| formula | symmetry | functional | remark | bulk over shear modulus | longitudinal sound speed [km/s] | transverse sound speed [km/s] | mean sound speed [km/s] | Debye temperature [K] | minimum lattice thermal conductivity [W/(m K)] |
|---|---|---|---|---|---|---|---|---|---|
| tetragonal Ir<sub>5</sub>Rh<sub>4</sub> | No. 139 | DFT-r2SCAN | metallic, and in good metals electrons carry most of the heat | 1.63 | 5.79 | 3.36 | 3.73 | 461 | 1.2 |